- hexagonal K5Pu3O12 [P-62m, hexagonal]: r2SCAN+U mean atomic volume 17.1 Å³/atom
- rhombohedral W2Mn3Co [R-3m, rhombohedral]: r2SCAN magnetic moment per atom 0.35 Bohr magnetons per atom
- LaYRu2Sn2 [Cm]: r2SCAN average La Bader charge 1.29 e, average Y Bader charge 1.62 e, average Ru Bader charge -1.12 e, average Sn Bader charge -0.33 e
- cubic MgNi2Sb [Fm-3m, cubic]: r2SCAN interband ε2 at 3 eV 12, interband ε2 at 5 eV 9.0
- monoclinic Fe4P3 [C2/m, monoclinic]: r2SCAN second-order elastic constant C11 362 GPa, second-order elastic constant C12 113 GPa, second-order elastic constant C13 102 GPa, second-order elastic constant C22 222 GPa, second-order elastic constant C23 107 GPa, second-order elastic constant C33 331 GPa
- NiRhSi2 [P4mm]: r2SCAN interband ε2 at 3 eV 14, interband ε2 at 5 eV 13
- triclinic MgSnGe2Cl8 [P-1, triclinic]: r2SCAN+rVV10 shifted to the HSE06 gap zero-frequency electronic refractive index 2.03, electronic part of the relative permittivity (εel) 4.12, refractive index at a wavelength of 589 nm 2.11, long-wavelength birefringence 0.046, double refraction for 589 nm light 0.045, Abbe number 17
- triclinic LiGeSe2 [P-1, triclinic]: r2SCAN electron effective mass mn* (density of states) 0.48 m_0, effective conduction band density of states (300 K) 8.3e+18 per cm³, spacing of the two lowest CBs 0.54 eV, mh 1.1 m_0, hole DOS effective mass 2.3 m_0, effective density of states in the valence band at 300 K 8.7e+19 per cm³
- Hg5TeS4 [P3m1]: r2SCAN+rVV10 electron occupation of the 5d subshell per mercury atom 10, normalized first moment of the occupied Hg 5d projected density of states about EF -7.29 eV, electron occupation of the 5s subshell per tellurium atom 1.9, normalized first moment of the occupied Te 5s projected density of states about EF -11.48 eV, electron occupation of the 5p subshell per tellurium atom 4.9, normalized first moment of the occupied Te 5p projected density of states about EF -2.67 eV
- orthorhombic Ge3Te2Se [Pmmn, orthorhombic]: r2SCAN+rVV10 conduction-band effective mass 0.17 m_0
- hexagonal YbAgBi [P63mc, hexagonal]: r2SCAN+rVV10 CIE L* 72, a* value 1, CIELAB b* -11, metric chroma C*ab 11
- tetragonal HfZr3Au2 [P4mm, tetragonal]: r2SCAN (remark: metallic, and in good metals electrons carry most of the heat) K/μ 2.55, longitudinal wave speed cL 4.21 km/s, transverse acoustic velocity 2.14 km/s, mean acoustic wave velocity 2.39 km/s, ΘD 259 K, minimum phonon thermal conductivity 0.62 W/(m·K)
- monoclinic Sc3MgN [C2/m, monoclinic]: r2SCAN magnetic moment per atom 0.18 Bohr magnetons per atom
- orthorhombic La3Zn8Al3 [Immm, orthorhombic]: r2SCAN (remark: metallic, and in good metals electrons carry most of the heat) K/μ 1.83, longitudinal wave speed cL 4.53 km/s, transverse acoustic velocity 2.55 km/s, mean acoustic wave velocity 2.83 km/s, ΘD 312 K, minimum phonon thermal conductivity 0.73 W/(m·K)
- hexagonal NbTcSi [P-62m, hexagonal]: r2SCAN reflectivity at 450 nm 58 %, reflectivity at 550 nm 58 %, reflectivity at 633 nm 56 %, reflectivity at 650 nm 55 %
- orthorhombic TaAl [Cmcm, orthorhombic]: r2SCAN CIE L* 78, a* value 2, CIELAB b* 6, metric chroma C*ab 6